| compound | symmetry | case | method | remark | result |
|---|---|---|---|---|---|
| SiO₂-covered 4H-SiC(11̄00) | - | interstitial C (charge -1; spin moment 1 μB; 1.1 Å into the amorphous SiO2 from the interface; nearest its centre are C at 0.0 Å, O at 1.2 Å and C at 1.5 Å) in a stack | PBEsol on HSE06 geometries | atoms' shifts narrowly missed their lab check; one small model of the interface; includes a wider rearrangement of the stack; atoms move off their sites | initial-state O 1s binding-energy shift caused by the defect (one atom 2.9 Å from the defect's centre) -0.49 eV; initial-state Si 2p binding-energy shift caused by the defect (one atom 3.2 Å from the defect's centre, the lower in value of 2 sorts there) -0.57 eV; initial-state Si 2p binding-energy shift caused by the defect (one atom 3.2 Å from the defect's centre, the higher in value of 2 sorts there) -0.35 eV; initial-state O 1s binding-energy shift caused by the defect (one atom 3.3 Å from the defect's centre) -0.40 eV; initial-state C 1s binding-energy shift caused by the defect (one atom 3.4 Å from the defect's centre, the 3rd highest in value of 3 sorts there) -0.64 eV; initial-state C 1s binding-energy shift caused by the defect (one atom 3.4 Å from the defect's centre, the 2nd highest in value of 3 sorts there) -0.44 eV |
| β-Si3N4 | P63/m | Re on Si's site, charge 0, spin 1/2, about Cs symmetry, nucleus: Re with 5 N at 1.89 to 2.58 Å, part of the defect and with the most spin | r2SCAN on HSE06 geometries | - | net spin on the atom (in its Voronoi cell) 0.691 electrons |
| non-crystalline In–Ga–Zn oxide with [In]:[Ga]:[Zn] = 3:2:1 | - | In atom (bonded to 5 O; 2.62 Å from the defect) at interstitial H (charge +1; as a hydroxyl; nearest metals In at 2.5 Å, In at 2.5 Å, In at 2.6 Å, In at 3.1 Å and Ga at 3.3 Å) | r2SCAN | not checked against measurements; a learned potential made the glass; without the cell's charged background, about 0.2 eV higher per unit of positive charge; with the core hole its sign may differ | initial-state In 1s binding-energy shift (relative to its element's mean in the defect-free film) 0.03 eV; initial-state In 1s binding-energy shift (relative to the same atom without the defect) 0.27 eV |
| fluorinated rutile SnO₂(110) (9.3 F/nm²) | - | reaction Sn(OiPr)4* → Sn vacancy + Sn(OiPr)4(g) at a top Sn atom (originally bonded to 5 O and 1 F), simulation cell with a 1.29 nm² cross-section parallel to the surface | HSE06-D3(BJ)//r2SCAN+rVV10 | not checked against measurements; a state may be metastable; crowded by its periodic images; sensitive to the slab's thickness | desorption energy of the etch product 3.08 eV |
| N-decorated V_O near the interface between amorphous Al₂O₃ and the (2̄01) face of β-Ga₂O₃ | - | distance from interface 2 into the amorphous Al₂O₃: 0.7 Å | HSE06 | one site in one model; a metastable level; includes a wider rearrangement of the stack; an unsure charge correction; this method missed its lab check | transition level above valence band of β-Ga2O3 (+5/+4) 1.95 eV |
| alpha-GaN | - | Sc_Ga–Beᵢ pair, charge +2, Cs symmetry, local vibrational mode: the highest of 7, mainly a stretch of N-Be | r2SCAN | - | harmonic wavenumber 912 cm-1; harmonic wavenumber (¹⁵N in place of ¹⁴N at an N 1.63 Å from the defect's Be) 905 cm-1 |
| h-BN | - | Mg_B–Mg_B pair, at the measured lattice, charge -1, spin 1/2, about C1 symmetry, nucleus: Mg with 4 N at 1.89 to 2.37 Å, part of the defect, 2.0 Å from the atom with the most spin | DD-PBE0 on HSE06 geometries | this charge is never the stable one; the isotropic part lacks core polarization | isotropic ²⁵Mg hyperfine coupling a 5.77 MHz; axial ²⁵Mg hyperfine coupling b (A∥ = a + 2b) -0.60 MHz |
| transition state of the gas-phase reaction MoH2Cp2 + Si(OH)3(Si(OH)3) → MoH(Si(OH)3)Cp2 + SiH(OH)3 | - | singlet path; second reactant: a molecular model of an oxygen vacancy, which is an Si-Si bond; surface modeled: silica | ωB97X-D3(BJ) | - | Si-H distance (forming bond) 1.74 Å; Si-H Mayer bond order (forming bond) 0.35 |
| α-cristobalite SiO₂(101) slab bearing 4.9 single silanols (≡Si-OH) per square nanometer of surface | - | band of the bend of OH bonded to Si (mixed with the Si-O stretch of OH bonded to Si; motion of the slab's own bonds; the 5th highest in wavenumber of 6 such; one mode per cell) at the reacting site before the step Si-O-H* + HfCl4 → Si-O-HfCl3* + HCl (earlier: SiCl4 binds at O-H and loses Cl as HCl, then H2O replaces the grafted group's Cl with OH, releasing HCl (three times)), cell covering 1.6 square nanometres | PBEsol | not checked against measurements; rough, from few k-points | infrared intensity (per cell, summed over both in-plane directions) 93 km/mol |
| Pca2₁ ZrO₂ with an uncompensated oxygen-vacancy concentration of 3.12% of the O sublattice | - | (111) film, +2% biaxial strain, Zr₃₂O₆₂ supercell, uniform polarization reversal via the tetragonal phase | r2SCAN+rVV10 | - | volume per cation site (at the transition state) 34.43 Å³; calculated band gap (at the transition state) 1.32 eV |
| zinc-blende BAs | - | La_B–V_B pair, in the lowest-energy configuration along its migration path | HSE06 | not checked against measurements | relaxation volume (charge -3, Fermi level at the valence band top) 28.4 Å³; relaxation volume (charge -3, Fermi level at the conduction band bottom) 31.6 Å³ |
| amorphous Ga-Zn-O with Ga:Zn = 1:2 | - | Zn atom (bonded to 4 O at 1.84 to 2.14 Å), undefected host, quenched structure no. 7 | r2SCAN with semicore states | such values missed their lab check; a learned potential made the glass; the sign means little, as η is near 1 | quadrupole coupling C_Q of ⁶⁷Zn 27.1 MHz |
| reaction HCl* → Cl* + H* on Si-terminated NbSi₂(101̄2) precovered with 13.7 O per nm² | - | 1.53 nm² of surface per periodic cell | optB88-vdW//rev-vdW-DF2 | the same calculation in rev-vdW-DF2 missed its lab check on clean surfaces' barriers; the surface itself rearranges; the layer rearranges into a lower form than its reference; an adsorbed state may be short-lived; only a state on top of the layer, and a chemisorbed one may have been missed; the layer has a lower arrangement that the search missed; counts from the reactant's rearranged layer; the top may be too high, as its layer is in a higher form than the reactant's; may include a further rebuilding of the surface; a lower path, on which other bonds change too, may exist; no saddle, as the path falls straight to the products | energy of the proposed path's top above the adsorbed reactant 0.03 eV |
| Cl-covered In₀.₅Ga₀.₅As(110) at a coverage of 11.0 Cl atoms/nm², starting from the clean surface | - | removal of one surface atom as InCl3(g), simulation cell with a 1.46 nm² cross-section parallel to the surface | rev-vdW-DF2//r2SCAN+rVV10 | not checked against measurements; a rebuilt layer, which a real surface needn't reach; an upper bound; the alloy is an ordered stand-in | removal energy (at the easiest site found, with any ligands taken from the surface) 1.13 eV |
| alpha-quartz GeO₂ | P3₁21, #152 | Beᵢ migration, path: the lowest for long-range travel along one line, charge +2 | r2SCAN | not checked against measurements | migration barrier at a hydrostatic volume change of -1.5% 0.496 eV; migration barrier at a hydrostatic volume change of +1.5% 0.485 eV; migration barrier at -2% biaxial strain in the (001) plane 0.508 eV; migration barrier at +2% biaxial strain in the (001) plane 0.473 eV; migration barrier at -1% strain under uniaxial stress along [100] in the most favourable orientation 0.518 eV; migration barrier at +1% strain under uniaxial stress along [100] in the most favourable orientation 0.498 eV |
| CH3OH adsorbed on Ru(0001) precovered with 2.9 tmm per nm² | - | 1.02 nm² cell, tmm: trimethylenemethane | rev-vdW-DF2 | this method missed its lab check on clean surfaces | adsorption energy (negative if bound) -0.26 eV |